[r2SCAN+rVV10] TaNiTe2 (P21/c): Te 5p electron count per atom (filled states) = 4.2, occupied Te 5p band center relative to the Fermi level = -3.77 eV
[r²SCAN] RhGdLiSb (F-43m, No. 216): atomic volume = 18.4 Å³ per atom
[r2SCAN+U+rVV10] SnMn3Br8 (R-3m, No. 166): E_above_hull = 33 meV/atom, calculated density = 4.43 g cm⁻³, SOC-corrected formation energy = -1.113 eV atom⁻¹
[r²SCAN] Y6Au2N (P21/c): heat of formation = -0.89 eV atom⁻¹